Ni5Si in P-62m, +1.5% uniaxial strain along [11-20] by PET-MAD-S 1.6 (machine-learned potential) → volume per atom 10.4 A^3/atom